Computed values

| formula | space group | system | functional | result |
|---|---|---|---|---|
| B2 AlPd | - | substitutional gallium impurity at the aluminum site (Ga_{Al}), 1 in 16 | mBEEF | substitution energy 0.81 eV |
| Pd₉Y₂Te | No. 123 | - | BEEF-vdW | density of states within about 0.4 eV of the Fermi level 0.503 states/eV per atom |